fluorine-terminated m-ZrO2(-111) with a F surface density of 18.0 nm⁻², etch step *ZrF5 + *O + HF(g) + H2O(g) → *ZrF5-F + *O-H + H2O(g) (HF splitting its H-F bond over ZrF5 and O, with H2O as the proton's relay), 1.33 nm² cell by r²SCAN+rVV10 (remark: other bonds change too; the saddle covers only a later part of the step; the saddle may be that of another motion; the surface is metastable, as it has a lower form) → interatomic Zr-F distance in the activated complex (bond made by the reaction) 1.91 Å, O-H distance at the transition state (a bond that the reaction forms, shorter of two) 0.96 Å, O-H distance at the transition state (a bond that the reaction forms, longer of two) 1.03 Å, F-H separation at the saddle point (bond broken in the reaction) 3.22 Å, O-H separation at the saddle point (bond broken in the reaction) 1.52 Å, lower bound on the magnitude of the transition-state imaginary frequency 59 cm⁻¹